Computed values

PBE0-D3(BJ)//ωB97X-D3(BJ) gives the reactant complex of the gas-phase reaction Mo(cyclo[CH2CHCHCHCHCHCH])(CO)2 + Si(OH)(NH2)3 → MoH(cyclo[CH2CHCHCHCHCHCH])(OSi(NH2)3)(CO)2 (singlet; second reactant: a molecular model of a silanol on nitride; surface modeled: silicon nitride) (remark: not checked against measurements) an enthalpy relative to the separated reactants at 298 K of -121.3 kJ mol⁻¹.
ωB97X-D3(BJ) predicts that gaseous GeClI3⁻ (doublet, anion of: chlorotriiodogermane) has a charge on the Ge atom from Hirshfeld population analysis (HPA) of 0.15 e, a charge on the Cl atom from Hirshfeld population analysis (HPA) of -0.26 e, a least positive Hirshfeld charge at a single I center of -0.30 e, a most positive Hirshfeld charge on a single I atom of -0.29 e, a Hirshfeld atomic spin population of germanium of 0.21 and a Hirshfeld atomic spin population of chlorine of 0.05.
LAK on r2SCAN geometries gives an O atom (bonded to 1 In and 2 Zn; 3.26 Å from the defect) at an O vacancy (charge 0; the missing O was bonded to 1 In and 3 Zn; nearest metals Zn at 1.6 Å, Zn at 1.8 Å, In at 1.9 Å, Zn at 2.5 Å and Ga at 3.3 Å) in amorphous InGaZnO<sub>4</sub> (a-InGaZnO<sub>4</sub>) (remark: such values missed their lab check; a learned potential made the glass) a C_Q(¹⁷O) of 4.89 MHz.
RPBE//r2SCAN+rVV10 predicts that the reaction Rh(hfac)* + Hhfac(g) → Rh(hfac)2* + 0.5 H2(g) at the added Rh atom (originally bonded to 3 Rh) on Rh(111) with an adatom (1.55 nm² cell) (remark: not checked against measurements; crowded by its periodic images; its electronic state is in doubt; r2SCAN+rVV10's magnetism here may be an artefact) has a ΔE of ligand uptake of 0.10 eV.
DFT (LDA) gives lanthanum–aluminum co-doped tetragonal Hf<sub>0.5</sub>Zr<sub>0.5</sub>O<sub>2</sub> (P42/nmc), on 3.12% and 3.12% of cation sites respectively, with 1.56% of O sites vacant as compensation (stress-free, one quasi-random Hf15Zr15LaAlO63 cell) (remark: not checked against measurements; the tetragonal cell is distorted, and is tetragonal only on average) a calculated band gap (counting any defect levels) of 4.00 eV.
PBE0-D3(BJ)/SMD//B3LYP-D4 gives the NH<sub>3</sub>-promoted aqueous-phase hydrolysis of the In-As linkage in the In(OH)<sub>2</sub>(H<sub>2</sub>O)-AsH<sub>2</sub> cluster representing InAs (3 further explicit waters, etchant at 1 mol/L, a path on which the metal first binds the new group) (remark: this method missed its lab check; the metal has fewer neighbors than in many solids, so may react far more easily than its film; the metal may hold too few waters; ωB97M-V's barriers on metals are below measured ones) a Gibbs free energy barrier at 25 °C (largest rise from the reactants or any preceding minimum) of 106.5 kJ mol⁻¹ and a log₁₀(k<sub>TST</sub>/s⁻¹) per bond (25 °C, [etchant] = 1 M) of -5.9.
r2SCAN+rVV10 gives Hf(NEtMe)4 adsorbed on amorphous Al2O3 with 7.2 F per nm² (coverage 0.45 per nm², intact) (remark: one small patch, and a learned potential made the glass; the surface is metastable, as it has a lower form; a bond of the surface opens) a net QTAIM charge of the adsorbate of 0.09 e and a change in vacuum level on adsorption of -1.29 eV.
r2SCAN-D4//ωB97X-D3(BJ) gives the gas-phase dissociative electron attachment e⁻ + V(O)Me2 → V(O)Me + CH3⁻ (remark: not checked against measurements) a thermochemical threshold E<sub>th</sub>(0 K) of 2.71 eV.